DFT results

As-for-Ga substitution near the interface of Al2O3 with As-terminated In0.5Ga0.5As(001), distance from interface 1 5.5 Å, within In0.5Ga0.5As, upper (001) face ending in As and adjoining Al2O3 by r²SCAN (remark: one site in one model; shallow levels aren't counted) → stable charge with the Fermi level at the VBM of In0.5Ga0.5As 1 e, stable charge with the Fermi level at the CBM of In0.5Ga0.5As 0.00 e